Computed values

Calculations on Al₄ZnAs₄Se in R3m with r2SCAN+SOC yield a conductivity-to-relaxation-time ratio (undoped, a direction, 900 K) of 0.00018 ×10¹⁸ per Ω m s and an intrinsic electrical conductivity in the c direction divided by the relaxation time at 900 K of 6.3e-05 ×10¹⁸ per Ω m s.
Calculations on SnIn₂MgAs₄ in I-42m (temp. 600 K) with r2SCAN+rVV10 yield a lattice heat conductivity of 5.5 W/m·K, an isotopically pure lattice thermal conductivity of 5.5 W/m·K, a κ_lat (grain size 100 nm) of 2.7 W/m·K, a thermal diffusivity due to phonons of 3.8 mm²/s, a constant-volume volumetric heat capacity ρc_v of 1.47 MJ/(m³ K) and a mode-heat-capacity-weighted average anharmonic linewidth as a percentage of frequency of 2.2.
Calculations on electrons as charge carriers in Nb₄SrO₁₁ in P6₃22 with r2SCAN+SOC yield a thermopower S with 1e+18 carriers/cm³ at 900 K of -817 μV K⁻¹, a thermopower S with 1e+19 carriers/cm³ at 900 K of -618 μV K⁻¹, a thermopower S with 1e+20 carriers/cm³ at 900 K of -420 μV K⁻¹ and a thermopower S with 1e+21 carriers/cm³ at 900 K of -223 μV K⁻¹.
With r2SCAN+rVV10, we obtain for LiSO₃Cl in C2/m a cV(298 K) of 0.845 kJ/(kg K).
With HSE06, we obtain for Mg₃Cs₄H₁₀ in Cmce an electronic dielectric constant of 3.22, a refractive index (RI) of 1.79, a linear birefringence of 0.025, a sub-bandgap reflectance of 0.081 and a clamped-ion polarisability of 31.9 Å³ per formula unit.
Calculations on Co₂Ag₅F₁₂ in C2/m with r2SCAN+U yield a total magnetic moment per atom of 0.00 μB/atom.
Calculations on Ti₈O₁₅ in P-1 with r2SCAN+U (remark: without LO-TO splitting) yield a highest phonon wavenumber at q = 0 (without LO–TO splitting) of 805 cm^-1.
With r2SCAN, we obtain for NASICON-type MgTi₄P₆O₂₄ (temp. 300 K) a lattice thermal conductivity along the a axis of 3.3 W/m·K, a phonon thermal conductivity along b of 3.3 W/m·K and a c-axis phonon thermal conductivity kph of 2.5 W/m·K.